Within DFT-HSE06, Ti2YLiO6 [R3, No. 146] is found to have an enthalpy of formation of -3.2 eV atom⁻¹.

Within DFT-r2SCAN, ordered PdTe0.5Se0.5S [P21, No. 4] is found to have a calculated band-gap energy of 0.9 eV.

Within DFT-r2SCAN, Ru6WTa5 [Immm, No. 71] is found to have a bulk modulus B of 275 GPa.

Within HSE06+BSE, Cl [C2/m] is found to have a binding energy E_b of the lowest-energy direct exciton of 3.329 eV and a photon energy of the first optically allowed exciton resonance of 3.177 eV.

carbon dioxide [Pnma, No. 62] was studied in HSE06+D3, where its calculated band-gap energy equals 8.4 eV.

Within DFT-PBEsol, MoRaF6 [R-3m, No. 166] is found to have a largest local spin magnetic moment μ_spin of 1.673 μ_B.

ZnAgZr [P-62m, No. 189] was studied in N12, where its N(E) within ~0.2 eV of E_F equals 0.835 states/eV per atom.

Within DFT-PBEsol, BaSrSn2Se4 [P2/m] is found to have an enthalpy of formation of -1.2 eV atom⁻¹.